First-principles data

cubic Zr [#225] was studied in EAM (force field), where its E − E_bcc equals -21.22 meV per atom. hcp In [P63/mmc] was studied in SevenNet-l3i5 (machine-learned potential) (remark: doubtful: it relaxed to a cell whose proportions differ from the given one's by over 8%), where its E − E_bcc equals -7.75 meV per atom. Within PET-OMAD-S (machine-learned potential), Mo [P63/mmc] is found to have an E − E_bcc of 455.5 meV per atom. hcp Ta [P63/mmc] was studied in optB88-vdW (remark: doubtful: it includes the strain energy of another functional's geometry), where its E − E_bcc equals 273.0 meV per atom. Within MACE-MPA-0 (machine-learned potential), Li [Fm-3m] is found to have an E − E_bcc of 5.62 meV per atom. fcc Cs was studied in MACE-MPA-0 (machine-learned potential), where its E − E_bcc equals 0.07 meV per atom. hexagonal close-packed Nb was studied in revPBE (remark: doubtful: it includes the strain energy of another functional's geometry), where its E − E_bcc equals 289.8 meV per atom. epsilon-Fe was studied in LDA (remark: doubtful), where its E − E_bcc equals -184.4 meV per atom. Within SevenNet-l3i5 (machine-learned potential), Ti [P6/mmm] is found to have an E − E_bcc of -5.81 meV per atom. face-centered cubic K was studied in PET-OMat-S (machine-learned potential), where its E − E_bcc equals -1.64 meV per atom. hcp Cu was studied in PBE (remark: doubtful: it includes the strain energy of another functional's geometry), where its E − E_bcc equals -31.06 meV per atom. Within PET-OMAD-S (machine-learned potential), Ag [R-3m] is found to have an E − E_bcc of -29.48 meV per atom.